{"compound": "amorphous InGaZnO₄", "system": "Ga atom (neighbours O at 1.81, 1.81, 1.86 and 1.88 Å; nearest metal Ga at 2.85 Å; 2.46 Å from the defect) at interstitial H (charge 0; as H on metal; nearest metals Zn at 2.0 Å, Ga at 2.5 Å, Zn at 2.6 Å, Ga at 2.8 Å and Ga at 3.2 Å)", "method": "DFT-r2SCAN", "remark": "a learned potential made the glass; the structure isn't a minimum in HSE06; this method's Ga and In couplings were 30 to 70% too small in two measured radicals; the isotropic part lacks core polarization; this form is never the stable one in HSE06", "isotropic ⁶⁹Ga hyperfine coupling [MHz]": -49.9, "principal ⁶⁹Ga hyperfine value (smallest in size) [MHz]": -46.6, "principal ⁶⁹Ga hyperfine value (middle in size) [MHz]": -51.3, "principal ⁶⁹Ga hyperfine value (largest in size) [MHz]": -51.8}